Calculated properties

formula & case & theory & remark & E$_{diss}$ at 0 K [eV] \\
\hline
the gas-phase dissociation RuF6⁻ → RuF5⁻ + F & - & ωB97M-V//ωB97X-D3(BJ) & not checked against measurements; far from the other functionals; a ground state's spin is unsure & 3.72 \\
the gas-phase dissociation SbH2(SH)⁻ → SbH(SH)⁻ + H & - & ωB97M-V//ωB97X-D3(BJ) & not checked against measurements & 1.62 \\
the gas-phase dissociation IrHF⁺ → IrH⁺ + F & - & ωB97M-V//ωB97X-D3(BJ) & not checked against measurements & 3.42 \\
the gas-phase dissociation SiCl(NH3)⁻ (in loosely held pieces) → SiCl⁻ + NH3 & - & ωB97M-V//ωB97X-D3(BJ) & not checked against measurements & 0.22 \\
the gas-phase dissociation Ir(NMe2)3⁻ → Ir(NMe2)2 + NMe2⁻ & - & ωB97M-V//ωB97X-D3(BJ) & not checked against measurements & 2.48 \\
the gas-phase dissociation Ru(Me-amd)(CO)⁻ → Ru(CO)⁻ + Me-amd & Me-amd: N,N'-dimethylacetamidinato & ωB97M-V//ωB97X-D3(BJ) & not checked against measurements & 3.40 \\
breakup of the free negative ion FeOCl⁻ into FeCl and O⁻ fragments & - & ωB97M-V//ωB97X-D3(BJ) & not checked against measurements; unsure, as CCSD(T) disagrees; a ground state's spin is unsure & 5.71 \\
the gas-phase dissociation TeMe(NHMe)⁺ → Te(NHMe) + CH3⁺ & - & ωB97M-V//ωB97X-D3(BJ) & not checked against measurements & 4.51 \\